DFT results

We ran MGGAC on a Ni2AuZn(100) slab (I-4m2) (3.7 Å thick layer) and found that its work function φ is 4.67 eV. We ran r2SCAN+SOC on a MgGa2(110) slab (I4/mmm) (6.4 Å thick layer) and found that its work function φ is 3.91 eV. When a Fe4Co3Pd(100) slab (I4/mmm) (7.7 Å thick layer) is calculated with HISS, the work function φ is 4.41 eV. We ran HSE06 on a (110)-oriented slab of MgZrPd2 (about 9 Å thick, with zinc in place of the outermost magnesium) and found that its work function φ is 4.08 eV. We ran HSE06 on the (001) surface of La3PSe2 (Immm) (6.4 Å film) (remark: doubtful) and found that its work function φ is 2.47 eV. We ran HSE06 on a BaSrIn(110) slab (F-43m) (5.8 Å thick layer) and found that its work function φ is 2.54 eV. We ran SCAN+rVV10 on the (100) surface of FeCuAl (P4/nmm) (4.4 Å film) and found that its work function φ is 4.19 eV. We ran r2SCAN on an YScSe2(10-10) slab (P-3m1) (9.9 Å thick layer) and found that its work function φ is 3.45 eV. We ran PBEsol on a SrCu3Ge2(110) slab (C2/m) (11.6 Å thick layer) and found that its work function φ is 3.48 eV. We ran HSE06 on a Rh2ZnGe(110) slab (Fm-3m) (6.3 Å thick layer) and found that its work function φ is 4.61 eV. When a Ti4AlSiC2(11-20) slab (P-6m2) (6.1 Å thick layer) is calculated with HSE06, the work function φ is 3.05 eV. We ran PBEsol on a Ti2Pt3Cu3(10-10) slab (R32) (8.1 Å thick layer) and found that its work function φ is 4.57 eV.